Calculated properties

Calculations on the reaction Al(CH3)2ClI* → Al(CH3)2Cl* + I* on Al-terminated θ-CuAl2(001) with RPBE//rev-vdW-DF2 (remark: this method puts whole depositions too far uphill) yield a reaction energy (each species adsorbed separately) of -0.02 eV.

Calculations on an O atom (bonded to 2 In and 1 Zn; 3.06 Å from the defect) at an O vacancy (charge 0; the missing O was bonded to 3 In and 1 Zn; nearest metals In at 1.7 Å, Zn at 2.0 Å, In at 2.5 Å, In at 2.9 Å and In at 2.9 Å) in low-density a-InGaZnO<sub>4</sub> (ρ = 5.53 g/cm³) with HSE06 on r2SCAN geometries (remark: such values missed their lab check; a learned potential made the glass) yield a quadrupole coupling C_Q of ¹⁷O of 5.64 MHz.

Calculations on MoF<sub>6</sub> on C<sub>2</sub>H<sub>5</sub>-precovered Mo(110) (3.6 C<sub>2</sub>H<sub>5</sub>/nm²) (1.12 nm² cell) with r2SCAN+rVV10//rev-vdW-DF2 (remark: the same calculation in rev-vdW-DF2 missed its lab check on clean surfaces; the layer rearranges into a higher form than its reference, and a lower one may exist; it binds differently on the clean surface) yield a change in adsorption energy from the clean surface (positive if weaker) of -0.43 eV.

Calculations on the reaction CH3CH* → CH3C* + H* on Ni/Si-terminated NiSi(111) with RPBE//rev-vdW-DF2 (remark: not checked against measurements) yield a reaction energy (each species adsorbed separately) of 0.07 eV.

Calculations on the gas-phase reaction SiMe(NMe2)3 + NH3 → SiMe(NH2)(NMe2)2 + HNMe2 with CCSD(T)//PBE0-D3(BJ) (remark: not checked against measurements) yield a reaction enthalpy at 298 K of 6.4 kJ/mol.

With RPBE//rev-vdW-DF2, we obtain for CH<sub>3</sub>CH<sub>2</sub>C(ads) → CH<sub>3</sub>CHC(ads) + H(ads) on Al-terminated γ-TiAl(110) (remark: not checked against measurements) a reaction energy (each species adsorbed separately) of 0.08 eV.

Calculations on the gas-phase reaction Ti(C5Me5)(OMe)3 + H2O → Ti(C5Me5)(OH)(OMe)2 + MeOH with CCSD(T)//PBE0-D3(BJ) (remark: not checked against measurements) yield a reaction enthalpy at 298 K of 13.2 kJ/mol.

With transition-state theory on r2SCAN+rVV10, we obtain for Mo(CO)6 adsorbed on a full inhibitor layer of trichloro(propyl)silane (bound by Si(nPr)Cl3 → SiC3H7* + 3 Cl*; 1.3 per nm²), less one molecule per cell, on bare W(110) (1.48 nm² cell, gas at 10 Pa) (remark: not checked against measurements; the adsorbed molecule has taken so much charge that it has all but reacted; with estimated vibrations) a log10 of the equilibrium fractional coverage by the intact molecule, ignoring reactions (250 °C) of 0.0.

Calculations on titanium adatom layer on the silicon-terminated (111) surface of TiSi<sub>2</sub> in the C54 structure (1.36 nm² cell) with RPBE//rev-vdW-DF2 (remark: not checked against measurements; the surface itself rearranges; lies above a mixture of thinner and denser layers in rev-vdW-DF2; the program warned about an electronic state; may be far too high, as forms that rebuild the surface were set aside) yield a mean formation energy per adsorbate (5.9 per nm², against Ti(s)) of -0.12 eV.

Calculations on a free-standing HfO<sub>2</sub> slab (parent phase: polar orthorhombic Pca21, orientation: (101), cation layers: 8) (polar axis c, at +3% biaxial strain, with 1 × (OH⁻ added on the positive face and H⁺ added on the negative face) per 39 Å² cell) with r2SCAN+rVV10 (remark: not checked against measurements; sensitive to the arrangement of H; the k-mesh can miss a band edge) yield an ionisation energy (polarization's positive face) of 7.05 eV, an ionisation energy (polarization's negative face) of 5.29 eV, an electron affinity (polarization's positive face) of 3.43 eV, an electron affinity (polarization's negative face) of 1.67 eV and a calculated band gap (counting any surface states) of 3.62 eV.

With r2SCAN, we obtain for an O atom (bonded to 1 In and 3 Zn; 3.60 Å from the defect) at interstitial H (charge +1; as a hydroxyl; nearest metals Zn at 2.5 Å, Zn at 2.6 Å, In at 2.6 Å, In at 2.6 Å and In at 2.8 Å) in a-InGaZnO (In:Ga:Zn = 5:1:6) (remark: not checked against measurements; a learned potential made the glass; without the cell's charged background, about 0.2 eV higher per unit of positive charge; with the core hole its sign may differ) an initial-state O 1s binding-energy shift (relative to its element's mean in the defect-free film) of 0.38 eV and an initial-state O 1s binding-energy shift (relative to the same atom without the defect) of 0.13 eV.

With B3LYP-D4/C-PCM, we obtain for the second transition state in the aqueous cleavage of the Si-C bond of Si(OH)F2-CH3 (a cluster model of a low-k organosilicate) by acid hydrolysis with H3O⁺ (3 further explicit waters, etchant at 1 mol/L, associative path; at this point: Si-C breaks and 3 H transfers) a Si-C distance (bond to the leaving group) of 2.011 Å and a magnitude of the imaginary frequency of 1187 cm-1.

Calculations on CH<sub>3</sub>NC(CH<sub>2</sub>)O* dissociation to CH<sub>3</sub>NC(CH)O* + H* at the (10-11) surface of ruthenium with r2SCAN+rVV10//rev-vdW-DF2 (remark: the same calculation in rev-vdW-DF2 missed its lab check) yield an activation barrier from the adsorbed reactant of 0.54 eV.

With PBE0-D3(BJ)/SMD//B3LYP-D4 with no outer waters, we obtain for the aqueous conversion of [Zn(NH3)(H2O)5]²⁺ (octahedral, singlet) to [Zn(NH3)(H2O)4]²⁺ (trigonal bipyramidal, singlet) (balanced by liquid water) (remark: not checked against measurements) a standard Gibbs energy change at 25 °C of 5.0 kJ/mol.

Calculations on H2 adsorbed on a full inhibitor layer of (dimethylamino)trimethylsilane (bound by SiMe3(NMe2) + H* → SiC3H9* + C2H7N; 2.0 per nm²) on β-Si<sub>3</sub>N<sub>4</sub>(0001) slab carrying 6.0 OH and 6.0 NH surface groups per nm² (1.50 nm² cell) with r2SCAN+rVV10 (remark: the slab has a lower form) yield a change in the cell's dipole moment on adsorption (positive if its positive end points outward) of -0.01 e Å, a zero-point correction to the adsorption energy of 0.02 eV and a harmonic entropy of adsorption (250 °C, 1 bar) of -50 J/(mol K).

With r2SCAN, we obtain for an In atom (bonded to 5 O; 3.95 Å from the defect) at an O vacancy (charge 0; the missing O was bonded to 3 In; nearest metals In at 1.7 Å, In at 2.0 Å, In at 2.1 Å, In at 3.7 Å and In at 3.7 Å) in amorphous In-Ga oxide (In:Ga = 3:1) (remark: such values missed their lab check, which had only other elements; a learned potential made the glass; the structure isn't a minimum in HSE06; it may ionize in a larger cell) a quadrupole coupling C_Q of ¹¹⁵In of 180 MHz and a field-gradient asymmetry η of 0.82.